## gadolinium fluorosulfide (GdSF) (P4/nmm), neutral Gd vacancy, supercell size: 24 atoms, reference: pure elements
PBEsol results
E_form: 9.38 eV

## Mg3AgIn12 (P4/mmm), neutral N in an interstitial position, supercell size: 32 atoms, reference: pure elements
PET-OMAD-S (machine-learned potential) results
E_form: 0.47 eV